amorphous InGaZnO4 with a low mass density of 5.53 g cm⁻³, Zn atom (bonded to 4 O; 3.29 Å from the defect) at an O vacancy holding one H (charge +1; as H on metal; the missing O was bonded to 1 In and 2 Ga; nearest metals Ga at 1.8 Å, Ga at 1.8 Å, In at 2.2 Å, Zn at 3.4 Å and In at 3.4 Å) by r²SCAN (remark: such values missed their lab check; a learned potential made the glass) → quadrupole coupling C_Q of ⁶⁷Zn 16.5 MHz, field-gradient asymmetry η 0.19